DFT results

[TPSS] Pd2Ni2SiGe3 (space group Pm): density of electronic states g(E) within roughly 0.2 eV on either side of the Fermi level = 0.322 states/eV per atom
[r2SCAN meta-GGA] rhombohedral MgZnSi2O6 (space group R3): calculated bandgap = 5.46 eV
[DFT-LDA] tetragonal Ba2Zr2Co3O8 (space group I4/mmm) (remark: doubtful: it includes the strain energy of another functional's geometry): formation energy per atom = -2.27 eV atom⁻¹
[PBE+D3(BJ)] Ga3AlO6 (space group Cm): hole effective mass (harmonic mean over directions) = 3.419 m0
[DFT (PBE)] monoclinic MnCoB2 (space group P21/m): formation energy per atom = -0.40 eV atom⁻¹
[DFT (PBEsol)] rhombohedral TaSiGe2 (space group R3m): density of electronic states g(E) within roughly 0.2 eV on either side of the Fermi level = 0.655 states/eV per atom, avg. Fermi velocity vF = 2.914 10⁵ m/s
[r2SCAN meta-GGA] HgI2, 2D sheet: calculated bandgap = 2.28 eV
[DFT-LDA] monoclinic MgZnCl4 (space group C2/m), +1.6% biaxial strain in the (100) plane (remark: doubtful: it includes the strain energy of another functional's geometry): elastic strain energy = 10.42 meV per atom
[PBE+D3(BJ)] rhombohedral Li2GeTeO6 (space group R3), -1.5% biaxial strain in the (11-20) plane, other dimensions held: electron band mass = 0.54 m0
[vdW-DF-cx] orthorhombic CdZnSb4 (space group F222): volume = 29.8 Å³/atom
[DFT (PBEsol)] monoclinic Al2PAs (space group Cm), +0.5% uniaxial strain along [100]: longest Al bond length in the first coordination shell = 2.459 Å, average strain perpendicular to the loading direction = -0.113 %
[DFT-LDA] SnCdSeTe (space group R3m): formation energy per atom = -0.13 eV atom⁻¹
[DFT (PBEsol)] rhombohedral WCo2Ni2Si7 (space group R3m), +0.5% biaxial strain in the (0001) plane: density of electronic states g(E) within roughly 0.4 eV on either side of the Fermi level = 0.340 states/eV per atom, elastic strain energy = 0.714 meV per atom, half-trace of the in-plane stress tensor (compression negative) = 1.627 GPa
[PET-OMat-S (machine-learned potential)] tetragonal Sr2ZrTiO6 (space group I4/m): volume = 13.2 Å³/atom
[rev-vdW-DF2] FeTaS4 (space group P-6m2): density of electronic states g(E) within roughly 0.2 eV on either side of the Fermi level = 0.653 states/eV per atom, spin polarisation near the Fermi level = -15.24 %, highest spin magnetic moment among all atomic sites = 1.465 μ_B
[PBE+D3(BJ)] trigonal ZnAl2SiO6 (space group P-3m1): electron band mass = 0.43 m0